tetragonal Zr4RhIn in P4/mmm, #123 was studied in DFT (LDA), where its density of states within about 0.2 eV of the Fermi energy equals 0.779 states/eV per atom.